formula; system; theory; remark; result
O at the asymmetric 35.4° grain boundary (1 -4 1)/(-11 -4 5) (Σ27) in bcc Mo; lowest arrangement found, 6.33 solute atoms per nm²; r²SCAN + Landauer transport; "this method missed its lab check on pure metals' clean boundaries; the solute changed the boundary's structure"; "added area-specific resistance vs. the undoped boundary 0.283 fΩ m²; RA product 1.23 fΩ m²; mean electron reflectance with the (1 -4 1) grain as the incident side 60.3 %; mean electron reflectance with the (-11 -4 5) grain as the incident side 59.7 %; Landauer conductance per unit area 0.4883 ×10¹⁵ S/m²"
N-decorated (10-12)[1-210] symmetric tilt grain boundary in hcp Ru; interstitial, 5.84 solute atoms per nm²; PBEsol + Landauer transport; "the same calculation in r2SCAN missed its lab check on pure metals' clean boundaries; may not be converged"; "added area-specific resistance vs. the undoped boundary 0.064 fΩ m²; RA product 0.609 fΩ m²; mean reflection coefficient for electrons 51.3 %; Landauer conductance per unit area 0.8434 ×10¹⁵ S/m²"
Mo at the Σ5 (210)[001] symmetric tilt grain boundary in fcc Ir; substituting for Ir, 1.21 solute atoms per nm²; PBEsol + spin-orbit coupling + Landauer transport; "the same calculation in r2SCAN missed its lab check on pure metals' clean boundaries; may not be converged"; "added area-specific resistance vs. the undoped boundary 0.066 fΩ m²; RA product 0.563 fΩ m²; mean reflection coefficient for electrons 52.4 %; Landauer conductance per unit area 0.9310 ×10¹⁵ S/m²"
substitutional Mo on the Ru site at the Σ5(310)[001] symmetric tilt grain boundary of CsCl-type RuAl; 1.18 solute atoms per nm²; PBEsol + Landauer transport; "the same calculation in r2SCAN missed its lab check on pure metals' clean boundaries; may not be converged"; "added area-specific resistance vs. the undoped boundary 0 fΩ m²; RA product 2.25 fΩ m²; mean reflection coefficient for electrons 74.7 %; Landauer conductance per unit area 0.3321 ×10¹⁵ S/m²"
S-decorated Σ3(112)/[1-10] STGB in fcc-Rh; interstitial, 5.65 solute atoms per nm²; r²SCAN + Landauer transport; "this method missed its lab check on pure metals' clean boundaries; the solute changed the boundary's structure; the functionals differ widely on the added resistance; may not be converged"; "added area-specific resistance vs. the undoped boundary 0.121 fΩ m²; RA product 0.488 fΩ m²; mean reflection coefficient for electrons 53.1 %; Landauer conductance per unit area 1.087 ×10¹⁵ S/m²"
Ni at the Σ11 (113)[1-10] symmetric tilt grain boundary in fcc Cu; substituting for Cu, 4.72 solute atoms per nm²; LAK + Landauer transport; "the same calculation in r2SCAN missed its lab check on pure metals' clean boundaries; the solute hardly binds there; the solute's site lies off the boundary plane; may not be converged"; "added area-specific resistance vs. the undoped boundary 0.069 fΩ m²; RA product 0.136 fΩ m²; mean reflection coefficient for electrons 13.3 %; Landauer conductance per unit area 0.9808 ×10¹⁵ S/m²"